DFT results

crystal, symmetry, method, cell volume per atom [Å^3/atom]
Ba₅SrAu₃, "P2/m, no. 10", DFT (r2SCAN), 48.0